Calculated properties

formula  symmetry  functional  density of states within about 0.4 eV of the Fermi level [states/eV per atom]
Zr3MoC4  R-3m  LDA  0.275